First-principles data

## Sc3SiSe, (100)-oriented film, about 15 Å thick (on the ordered crystal's own axes), with Ga for the outermost Sc
HSE06 results
density of states within about 0.2 eV of the Fermi energy: 0.452 states/eV per atom

## RuAl6Si2 [P-62m]
r2SCAN results
density of states within about 0.2 eV of the Fermi energy: 0.277 states/eV per atom